the reaction TaBr5* → TaBr4* + Br* on N-terminated ε-TaN(10-11); rev-vdW-DF2 (remark: it probably has a faster way to split; a reactant or product has no intact minimum); tantalum-bromine distance in the activated complex (bond being broken) 2.90 Å; ν_imag of the transition state (magnitude, slab frozen) 24 cm-1; q_Bader(ads) at the TS -1.14 e